* WMo (space group Cmm2), +3% biaxial strain in the (001) plane, other dimensions held: DFT-r2SCAN mean nearest-neighbour distance 2.765 Å, smallest first-neighbour distance of tungsten 2.761 Å, maximum distance from W to its first-shell neighbors 2.824 Å
* Eu2O3 (space group P-3m1), at the lattice parameters of Lu2O3: DFT-PBEsol mean nearest-neighbour distance 2.227 Å, mean Eu-site bond distance (CN = 7) 2.316 Å
* CrFe5Pd2 (space group I4/mmm), at the lattice parameters of CrFe5Cu2: DFT-PBEsol (remark: doubtful) mean nearest-neighbour distance 2.412 Å, mean Pd-site bond distance (CN = 12) 2.552 Å
* Ga2Te3, freestanding sheet, at the lattice parameters of Sb2Te3: DFT-r2SCAN mean nearest-neighbour distance 2.622 Å, height difference Δz between the highest and lowest atoms 4.671 Å, mean radius of the first coordination shell around the gallium site 2.893 Å
* RbZn4As3 (space group P4/mmm), at the lattice parameters of KZn4As3: DFT-HSE06 mean nearest-neighbour distance 2.656 Å, mean Rb-site bond distance (CN = 20) 3.913 Å
* HfSn4S8Se2 (space group C2/m), (001) biaxial strain, ε∥ = +3%, ε⊥ = 0: r2SCAN+D3(BJ) mean nearest-neighbour distance 2.603 Å, smallest first-neighbour distance of selenium 2.692 Å, maximum distance from Se to its first-shell neighbors 2.725 Å
* rhombohedral LaNiO3, (0001) biaxial strain, ε∥ = +3%, ε⊥ = 0: DFT-r2SCAN mean nearest-neighbour distance 2.074 Å, smallest first-neighbour distance of oxygen 1.971 Å, maximum distance from O to its first-shell neighbors 1.971 Å
* MnAl6 (space group Cmcm), +3.6% [001]/[100] shear strain: DFT-r2SCAN mean nearest-neighbour distance 2.470 Å, smallest first-neighbour distance of manganese 2.413 Å, maximum distance from Mn to its first-shell neighbors 2.612 Å